Computed values

N₈TaY₃Zr₃ (space group R-3m), Nb dopant on a Zr site, 1 in 12
functional: optB88-vdW
N(E) within ~0.4 eV of EF: 0.172 states/eV per atom

α-NbPd₃, Sr dopant on a Nb site, 1 in 9
functional: optB88-vdW
N(E) within ~0.4 eV of EF: 0.507 states/eV per atom

AlCuHfIr (space group F-43m), vanadium dopant on a Hf site, 1 in 8
functional: r2SCAN+SOC
N(E) within ~0.4 eV of EF: 0.526 states/eV per atom

orthorhombic CuO₂Sr, Ru dopant on a Cu site, 1 in 8
functional: DFT-HSE06
N(E) within ~0.4 eV of EF: 0.077 states/eV per atom
highest spin moment of any atom: 1.907 Bohr magnetons

TaSn2Pt2Se10 (space group P-3m1), neutral Sn-on-Pt antisite, 45-atom cell
functional: rVV10
N(E) within ~0.4 eV of EF: 0.283 states/eV per atom

FeIr₆W (space group P4/mmm), Ag dopant on an Ir site (site 2 of 2), 1 in 24
functional: DFT-PBEsol
N(E) within ~0.4 eV of EF: 0.703 states/eV per atom
net magnetic moment of the simulation cell (spin only): 0.000 Bohr magnetons
highest spin moment of any atom: 2.987 Bohr magnetons

Hf2Ta3VC6 (space group C2/m), neutral B interstitial, 36-atom cell
functional: SOGGA
N(E) within ~0.4 eV of EF: 0.291 states/eV per atom

BFeIr (space group Fdd2), neutral interstitial C atom, 24-atom cell
functional: DFT-r2SCAN
N(E) within ~0.4 eV of EF: 0.458 states/eV per atom
spin polarisation near the Fermi level: -42.31 %
net magnetic moment of the simulation cell (spin only): 21.14 Bohr magnetons
highest spin moment of any atom: 2.931 Bohr magnetons

CGaNb₃ (space group Cmcm)
functional: DFT (LDA)
N(E) within ~0.4 eV of EF: 0.455 states/eV per atom

ordered Ta₀.₂Nb₀.₈N (space group Cm), O dopant on a N site (site 4 of 5), 6.67% O
functional: DFT-r2SCAN
remark: doubtful: the average over energy may be far from the value at the Fermi level itself, and can even change the other way
N(E) within ~0.4 eV of EF: 0.095 states/eV per atom

Au₂CaGe₂ (space group I4/mmm)
functional: DFT-PBEsol
N(E) within ~0.4 eV of EF: 0.316 states/eV per atom

RhPt (space group P4/nmm)
functional: DFT-HSE06
N(E) within ~0.4 eV of EF: 0.999 states/eV per atom

ordered Hf₀.₅Ti₁.₅Pt₃Ni₃ (space group Fmm2)
functional: BEEF-vdW
remark: doubtful: the average over energy may be far from the value at the Fermi level itself, and can even change the other way
N(E) within ~0.4 eV of EF: 0.614 states/eV per atom

C₄MoTiZr₂ (space group P-1), Si dopant on a C site (next to 2 Mo, 1 Ti and 3 Zr), 1 in 16
functional: r2SCAN+SOC
N(E) within ~0.4 eV of EF: 0.299 states/eV per atom

NbW3S7Se (space group P3m1), neutral S interstitial, 36-atom cell
functional: r2SCAN+D3(BJ)
remark: doubtful: the cells may differ in a second way, such as a distortion that only some of them made, so their differences needn't come from the stated change
N(E) within ~0.4 eV of EF: 0.211 states/eV per atom

CHf₂N₅Nb₄ (space group P3m1), neutral Hf-site vacancy (next to 3 C and 3 N), 48-atom cell
functional: DFT-r2SCAN
N(E) within ~0.4 eV of EF: 0.289 states/eV per atom

PS₈V₄ (space group F-43m), neutral vanadium-site vacancy, 26-atom cell
functional: OFR2
N(E) within ~0.4 eV of EF: 0.407 states/eV per atom
spin polarisation near the Fermi level: -28.83 %
net magnetic moment of the simulation cell (spin only): 5.903 Bohr magnetons
highest spin moment of any atom: 1.043 Bohr magnetons

Cu₃Pd₁₃ (space group Amm2), Li dopant on a Pd site (site 3 of 7), 1 in 26
functional: r2SCAN+rVV10
N(E) within ~0.4 eV of EF: 1.250 states/eV per atom

C₅NbTa₂Ti₂ (space group R-3m), Mg dopant on a Ti site, 1 in 8
functional: DFT-HSE06
N(E) within ~0.4 eV of EF: 0.215 states/eV per atom

cubic Nb₃Sn, Ca dopant on a Sn site, 1 in 8
functional: DFT (LDA)
N(E) within ~0.4 eV of EF: 1.137 states/eV per atom

CrB-type BNb, Pt dopant on a Nb site, 1 in 14
functional: DFT-r2SCAN
N(E) within ~0.4 eV of EF: 0.297 states/eV per atom

N₂TeZr₂ (space group P-3m1), Ta dopant on a Zr site, 1 in 12
functional: DFT-r2SCAN
N(E) within ~0.4 eV of EF: 0.126 states/eV per atom

AlCTi₂ MAX phase (space group P6₃/mmc), Rh dopant on a Ti site, 1 in 16
functional: DFT-r2SCAN
N(E) within ~0.4 eV of EF: 0.448 states/eV per atom

BaCuO₂ (space group P3₁21), neutral O self-interstitial, 36-atom cell
functional: r2SCAN+D3(BJ)-ATM
N(E) within ~0.4 eV of EF: 0.409 states/eV per atom